| Crystal | Symmetry | Case | Theory | Remark | Result |
|---|---|---|---|---|---|
| rhombohedral tantalum niobium carbide (TaNb5C3) | R3 | neutral Vac_{Nb} defect (site 2 of 3), 36-atom supercell, elemental reference states | r²SCAN | - | formation energy E_f 5.2 eV |
| MnGa | R-3m | Cr substituting for Mn (site 1 of 3), 1 in 13 | GGA-PBEsol | doubtful | substitution energy E_sub 0.0 eV |
| tetragonal yttrium copper arsenide (YCu4As2) | P42/mnm | - | rMS-RPBEl | - | calculated E_g 0.0 eV |
| Y5RuCu4 | P4/mmm | (110) surface, 9.6 Å film | GGA-PBEsol | - | E_surf 1.3 J m-2 |
| tetragonal K2SCl4Br2 | I4/m | - | MS1 | doubtful: it includes the strain energy of another functional's geometry | formation energy -0.9 eV atom⁻¹ |
| hexagonal Sc3Cu3SiGe2 | P-62m | (10-10) slab, 22.2 Å thick film | vdW-DF3-opt2 | doubtful: it includes the strain energy of another functional's geometry | E_surf 1.9 J m-2 |
| Mg2Cd4S4TeSe | Cm | - | BEEF-vdW | - | effective mass of electrons 0.15 m0 |
| monoclinic potassium thorium gold telluride (K2ThAu2Te4) | C2/m | neutral Au_{Th} defect, 36-atom supercell, elemental reference states | GGA-PBEsol | - | formation energy E_f 5.4 eV |
| Li2TeCl6 | P-31m | neutral Li vacancy, 27-atom cell, from the pure elements | HSE06+D3(BJ) | doubtful: it includes the strain energy of another functional's geometry | formation energy E_f 4.7 eV |
| tetragonal Au-Sn compound Au8Sn | I4/mmm | (110) slab, 12.5 Å thick film | GGA-PBEsol | - | average distance from each atom to its closest neighbor 2.857 Å; height difference between the highest and lowest nuclei in the film 10.40 Å; minimum distance between any two atoms 2.835 Å |
| orthorhombic Ca-La-Ni-Cu compound CaLaNiCu | Amm2 | (010) slab, 5.9 Å thick film | vdW-DF-cx | - | electronic density of states near the Fermi level (within about 0.2 eV) 0.870 states/eV per atom |
| V3Ga2 | P4/mbm | (100) surface, 13.0 Å film | PET-OMat-S (machine-learned potential) | - | E_surf 2.3 J m-2 |
| tetragonal CeRuAsO | P4/nmm | (100) slab, 4.1 Å thick film | MS-B86bl | - | electronic density of states near the Fermi level (within about 0.2 eV) 0.955 states/eV per atom; degree of spin polarisation around E_F 28.19 %; largest on-site spin moment 0.510 μB |
| monoclinic CuGaOS | P21/c | - | HSEsol | - | effective mass of electrons 0.21 m0 |
| CdAs2 | Pna21 | (110) surface, 9.9 Å film | SCAN | doubtful: it includes the strain energy of another functional's geometry | E_surf 0.4 J m-2 |
| cubic lithium magnesium arsenide (LiMgAs) | F-43m | - | r²SCAN | - | VRH shear modulus G 40.57 GPa; Hill-averaged Young's modulus 95.96 GPa; elastic stiffness constant C11 102.7 GPa; elastic stiffness constant C12 24.27 GPa; elastic stiffness constant C44 41.52 GPa; Poisson's ratio ν_H in the Hill approximation 0.183 |
| Mo2SSe2Te | - | neutral Se vacancy (site 1 of 2) in a sheet, 36-atom cell, from the pure elements | GGA-PBEsol | - | formation energy E_f 2.8 eV |
| trigonal hafnium titanium niobium nitride (HfTiNbN3) | P3m1 | - | r²SCAN | - | electronic density of states near the Fermi level (within about 0.2 eV) 0.372 states/eV per atom |
| rhombohedral ordered PbSnSe0.5Te1.5 | R-3m | neutral H_{i} defect, 32-atom supercell, elemental reference states | WC | doubtful: it includes the strain energy of another functional's geometry | formation energy E_f 1.3 eV |
| Cd5HgS2Te4 | P3m1 | As substituting for Te (site 4 of 4), 1 in 12 | HSE | doubtful: it includes the strain energy of another functional's geometry | substitution energy E_sub 1.5 eV |
| rhombohedral palladium sulfide (Pd3S2) | R32 | - | r²SCAN | - | unit-cell parameter a 6.173 Å; cell parameter along the c axis 7.808 Å; density 7.412 g cm⁻³; average distance from each atom to its closest neighbor 2.435 Å; minimum distance between any two atoms 2.435 Å |
| trigonal zinc oxide (ZnO) | P3m1 | neutral O_{i} defect, supercell of 30 atoms, under oxygen-rich conditions | r²SCAN | - | formation energy E_f 1.9 eV |
| rhombohedral barium lanthanum ruthenium oxide (Ba2LaRuO6) | R-3 | Y_{Ba} defect, sublattice concentration 1/6 | r2SCAN+D3(BJ) | not the ground state | total magnetization of the cell 8 μB; largest on-site spin moment 1.704 μB |
| TiCu2 | P63/mmc | - | GGA-PBEsol | - | formation energy -0.1 eV atom⁻¹ |
| Ag2Al2STe3 | C2 | - | HSE | - | average nearest-neighbor distance around Al (CN = 4) 2.536 Å |
| tetragonal tantalum germanide (Ta2Ge) | I4/mcm | - | PET-OMat-S (machine-learned potential) | - | V/N 17 Å3/atom |
| Zn2HfO4 | C2/m | - | HSE | - | calculated width of the largest electronic gap close to E_F 4.547 eV; calculated E_gap (HOMO-LUMO) 4.547 eV |
| trigonal sodium strontium oxide (Na2SrO2) | P-3m1 | (11-20) slab, 11.2 Å thick film | GGA-PBEsol | - | calculated E_g 1.9 eV |
| monoclinic lithium barium rhenium nitride (LiBa2ReN4) | P21/m | Rb_{Ba} defect (4-fold site), sublattice concentration 1/8 | r2SCAN+rVV10 | - | total magnetization of the cell 1 μB; largest on-site spin moment 0.158 μB |
| BiAs3 | R-3m | (0001) surface, 3.7 Å film | HSE | doubtful: it includes the strain energy of another functional's geometry | E_surf 0.1 J m-2 |
| rhombohedral ordered ScTe0.5S0.5 | R3m | - | GGA-PBEsol | - | V/N 20 Å3/atom |
| orthorhombic Ag-Zn-Sn compound Ag6ZnSn2 | Immm | - | HSE | - | electronic density of states near the Fermi level (within about 0.2 eV) 0.278 states/eV per atom |